DFT results

crystal & space group & case & functional & remark & result \\
\hline
Pd3In & Pm-3m & (111) surface, 9.1 Å film & DFT (PBE) & doubtful: it includes the strain energy of another functional's geometry & surface energy 1.02 J/m² \\
NbSe2 & - & neutral Nb vacancy in a sheet, 36-atom cell & DFT (PBE) & - & work function 5.04 eV \\
2H-tungsten ditelluride & P6$_{3}$/mmc, hexagonal & 2D sheet, 4-layer-thick film & HSE06@PBE & doubtful: the step to a band edge, which was taken from another method's bands, may not hold here & calculated smallest direct gap 1.470 eV \\
CrCo & P4/mmm & (110) surface, 8.6 Å film & DFT (PBE) & doubtful & calculated band gap 0.00 eV \\